Calculated properties

orthorhombic Au-Sn compound Au₃Sn (space group Pmmn, no. 59) by rev-vdW-DF2 -> DOS within ~0.2 eV of EF 0.253 states/eV per atom